First-principles data

crystal & system & functional & remark & activation energy from the adsorbed state [eV] & barrier height measured from the separated reactants [eV] & reverse barrier from the adsorbed products [eV] & overall barrier E$_{b}$ (biggest climb from any state to a downstream state, up to and including desorption) [eV] \\
\hline
α-cristobalite SiO$_{2}$(101) surface with 4.9 single silanol groups/nm² & reaction O-H* + SiH3Me → O-SiH2Me* + H2 (first ligand exchange), simulation box cross-sectional area: 1.63 nm2 & RPBE//r²SCAN+rVV10 & r2SCAN+rVV10 missed its lab check on barriers & 1.66 & 1.78 & 2.27 & 1.78 \\